First-principles data

With DFT-r2SCAN, we obtain for the (301) tetragonal Zn4Li10O9 surface (P4_2/nmc) an ionization energy of 3.9 eV.
As measured, Cu3BiS3 (P212121) has an ionisation energy of 5.18 eV (cleaned surface, slight bismuth oxide remnant, XPS). Calculations on the (110) face of wittichenite (Cu3BiS3) with DFT-r2SCAN yield an ionization energy of 5.0 eV.